According to DFT (PBEsol), Zr6CuTe2 (P-62m, No. 189) has a N(E) within ~0.2 eV of E_F of 0.562 states/eV per atom, a G_H of 61.22 GPa, a Young's modulus E in the Hill approximation of 157.6 GPa, an elastic constant C11 of 208.4 GPa, an elastic constant C12 of 87.86 GPa and an elastic constant C13 of 85.59 GPa. According to r2SCAN+rVV10, an isolated sheet of MnTe2 (P-3m1, No. 164) (1L) has a N(E) within ~0.2 eV of E_F of 0.380 states/eV per atom, a spin polarisation near the Fermi level of 78.26 %, a max. atomic spin moment m_s of 3.644 μB and an atomic orbital magnetic moment (most magnetic element) of 0.063 μB. According to r2SCAN meta-GGA, the (101) surface of Zr5Fe4Rh (P4/mmm) (9.3 Å film) has a N(E) within ~0.2 eV of E_F of 0.762 states/eV per atom, a spin polarisation near the Fermi level of -14.50 % and a max. atomic spin moment m_s of 2.621 μB. According to r2SCAN meta-GGA, the BaSrBiF2 (100) surface (I4mm, No. 107) (8.2 Å thin film) (remark: doubtful) has a N(E) within ~0.2 eV of E_F of 0.329 states/eV per atom. According to r2SCAN+D3(BJ)-ATM, the Hf6C5O (010) surface (C2/m, No. 12) (14.6 Å thin film) has a N(E) within ~0.2 eV of E_F of 0.287 states/eV per atom. At the r2SCAN meta-GGA level, a (101) film of Sr2YCu3O6 (about 11 Å thick (on the ordered crystal's own axes), with Zn for the outermost Cu) shows a N(E) within ~0.2 eV of E_F of 0.118 states/eV per atom. At the PBEsol+D3(BJ) level, the (100) surface of CaGa4 (I4/mmm) (13.0 Å film) shows a N(E) within ~0.2 eV of E_F of 0.321 states/eV per atom. According to HISS, Ti2Te (I4/mmm, No. 139) has a N(E) within ~0.2 eV of E_F of 0.494 states/eV per atom and a mean Fermi speed of 5.487 10⁵ m/s. At the DFT (PBEsol) level, RhNiCu2 (R-3m) shows a N(E) within ~0.2 eV of E_F of 1.167 states/eV per atom, a mean Fermi speed of 2.957 10⁵ m/s, a spin polarisation near the Fermi level of -23.41 %, a G_H of 86.38 GPa, a Young's modulus E in the Hill approximation of 228.0 GPa and an elastic constant C11 of 359.8 GPa. At the r2SCAN meta-GGA level, the VMo4GeSi2 (101) surface (I4/mcm, No. 140) (4.3 Å thin film) shows a N(E) within ~0.2 eV of E_F of 0.555 states/eV per atom. At the r2SCAN meta-GGA level, the (001) surface of Fe2Ni (Pnma) (11.3 Å film) shows a N(E) within ~0.2 eV of E_F of 0.792 states/eV per atom, a spin polarisation near the Fermi level of -65.31 % and a max. atomic spin moment m_s of 3.143 μB. According to r2SCAN meta-GGA, IrPdSi2 (P21/m) has a N(E) within ~0.2 eV of E_F of 0.215 states/eV per atom.